When the (100) surface of VCoP [Pnma] (top layer V, then Co) is calculated with r²SCAN, the outer atoms move out from slab middle (V) is -0.16 Å. We ran r2SCAN with HSE06 band edges on Hf vacancy in Ca3HfZr2N6 [C2/m] (in the growth that favours it most) (remark: further charges may be stable) and found that its formation energy with Fermi level at valence band top (charge +2) is 4.98 eV, its formation energy with Fermi level at valence band top (charge 0) is 7.18 eV, its formation energy with Fermi level at valence band top (charge -2) is 9.13 eV and its formation energy with Fermi level at valence band top (charge -4) is 10.10 eV. We ran r2SCAN with HSE06 band edges on F on S's site in Cu6Zn3As4S12 [R3] (site 9b at 0.11 0.36 0.74) (remark: further charges may be stable) and found that its transition level above valence band (0/-1) is 0.84 eV, its transition level below conduction band (0/-1) is 0.79 eV, its transition level above valence band (-1/-3) is 1.35 eV and its transition level below conduction band (-1/-3) is 0.29 eV. We ran r2SCAN+rVV10 on the (001) surface of SnSO$_{4}$ [P-1] (top layer half a plane of O, then S) and found that its empty surface states below conduction bottom is 0.45 eV and its tensile surface stress averaged over directions is 0.6 N/m. When the (10-12) surface of Y4AlN3 [P63/mmc] (ending in half a plane of Y over N, Al, half a plane of Y, YN, half a plane of Y, Y, 2 N, N, Al, Y, half a plane of Y and YN) is calculated with r²SCAN, the work function is 2.80 eV. We ran r²SCAN on a neutral missing Mg atom in AgMg$_{2}$GaS$_{4}$ [I-42m] (Mg-rich) and found that its unrelaxed formation energy is 6.03 eV and its change of net moment is 2 μB. We ran r2SCAN+U on the (110) surface of CoNb$_{2}$O$_{6}$ [Pbcn] (top layer O, then O and CoNb) and found that its outer atoms move out from slab middle (O) is 0.05 Å. We ran HSE on a defect pair of substitutional In on the Ga site and substitutional Li on the Ga site in wurtzite GaN (remark: shallow levels aren't counted) and found that its highest stable charge is 1 e and its lowest stable charge is -2 e. We ran r²SCAN on a randomly mixed alloy of ZnSn$_{0.125}$Si$_{0.875}$P$_{2}$ [I-42d] and found that its mean nearest neighbour distances (Sn–P) is 2.47 Å and its mean nearest neighbour distances (Si–P) is 2.26 Å. We ran HSE on the (110) surface of Ca$_{3}$Ga$_{2}$Si$_{3}$O$_{12}$ garnet (top layer half a plane of Ga$_{2}$O$_{2}$, then O, 2 O, CaSi, 2 O, CaSi, 2 O, CaSi, 2 O, O, Ga$_{2}$O$_{2}$ and O, from the bulk band edges) and found that its electron affinity is 1.63 eV. When the (11-20) surface of Fe$_{5}$Co [P-3m1] (top layer Fe$_{5}$Co, then Fe$_{5}$Co) is calculated with r²SCAN, the work function is 4.92 eV. We ran r²SCAN on the (0001) surface of Sc3ZrAl8 [R3m] (ending in 3 Al over Zr and, on the other side, ending in Sc over Al, Sc, 3 Al and Sc) and found that its mean surface energy is 1.42 J/m² and its mean tensile surface stress averaged over directions is 1.4 N/m. When the (001) surface of Sc3Se2S [Immm] (ending in Se over Sc) is calculated with r²SCAN, the outer atoms move out from slab middle (Se) is 0.06 Å. We ran r²SCAN on the (111) surface of cubic Sr$_{2}$Si (top layer Sr, then Si, from the bulk band edges) and found that its ionization potential is 2.41 eV. We ran r2SCAN with HSE06 band edges on substitutional Sb on the Sn site in ZnSnAsP [I2$_{1}$2$_{1}$2$_{1}$] (in the growth that favours it most) and found that its formation energy with Fermi level at valence band top (charge +1) is 0.36 eV, its formation energy with Fermi level at valence band top (charge 0) is 1.36 eV and its formation energy with Fermi level at valence band top (charge -1) is 2.72 eV. We ran HSE on the (130) surface of BaLaAgS$_{3}$ [Cmcm] (top layer Ag, then BaS, from the bulk band edges) and found that its ionization potential is 4.91 eV.